{"formula": "amorphous SiO2 with a methylated surface, used as a model of SiOCH, having 2.8 Si-CH3 and 1.4 OH per square nanometer", "case": "bis(ethylcyclopentadienyl)ruthenium adsorbed on a full inhibitor layer of 1,3-diisopropylimidazol-2-ylidene (bound by IiPr + H* → C9H17N2*; 0.7 per nm²), 1.45 nm² periodic slab, gas held at 10 Pa", "xc": "transition-state theory on optB88-vdW//r²SCAN+rVV10", "remark": "not checked against measurements; one patch of a glass that a learned potential made; the slab may have a lower form; with estimated vibrations", "log10 of the equilibrium fractional coverage by the intact molecule at 250 °C, ignoring reactions": -4.9}
{"formula": "amorphous Si3N4 with surface densities of 4.3 NH2 and 4.3 NH per nm²", "case": "bis(ethylcyclopentadienyl)ruthenium adsorbed on a full inhibitor layer of 2,2,6,6-tetramethyl-3,5-heptanedione (enol) (bound by Hthd + NH2* → C11H19O2* + NH3; 1.7 per nm²), less one molecule per cell,, 1.16 nm² periodic slab, gas held at 10 Pa", "xc": "transition-state theory on optB88-vdW//r²SCAN+rVV10", "remark": "not checked against measurements; crowded by its periodic images; one patch of a glass that a learned potential made; the reference layer relaxed to a lower form; the slab has a lower form; with estimated vibrations", "log10 of the equilibrium fractional coverage by the intact molecule at 250 °C, ignoring reactions": -2.2}
{"formula": "bare (0001) face of ruthenium", "case": "HfI4 adsorbed on a full inhibitor layer of (dimethylamino)trimethylsilane (bound by SiMe3(NMe2) → SiC5H14N* + ½ H2; 1.9 per nm²), 1.57 nm² periodic slab, gas held at 10 Pa", "xc": "transition-state theory on r²SCAN+rVV10", "remark": "not checked against measurements; with estimated vibrations", "log10 of the equilibrium fractional coverage by the intact molecule at 250 °C, ignoring reactions": -10.8}
{"formula": "bare W(110)", "case": "bis(tert-butylimido)bis(dimethylamido)molybdenum adsorbed on a full inhibitor layer of acetylacetone (enol) (bound by Hacac → C5H7O2* + ½ H2; 2.7 per nm²), 1.48 nm² cell, gas at 10 Pa", "xc": "transition-state theory on rev-vdW-DF2//r²SCAN+rVV10", "remark": "not checked against measurements; with estimated vibrations", "log10 of the equilibrium fractional coverage by the intact molecule at 250 °C, ignoring reactions": -9.7}
{"formula": "TiN(100) (clean surface)", "case": "tricarbonyl(2,3-dimethylbutadiene)ruthenium adsorbed on a full inhibitor layer of bis(dimethylamino)dimethylsilane (bound by SiMe2(NMe2)2 → SiC4H12N* + C2H6N*; 1.1 per nm²), 1.78 nm² periodic slab, gas held at 10 Pa", "xc": "transition-state theory on r²SCAN+rVV10", "remark": "not checked against measurements; with estimated vibrations", "log10 of the equilibrium fractional coverage by the intact molecule at 250 °C, ignoring reactions": -5.9}
{"formula": "bare (110) face of copper", "case": "(dimethylamino)trimethylsilane adsorbed, 1.08 nm² periodic slab, gas held at 10 Pa", "xc": "transition-state theory on r²SCAN+rVV10", "log10 of the equilibrium fractional coverage by the intact molecule at 250 °C, ignoring reactions": -1.9}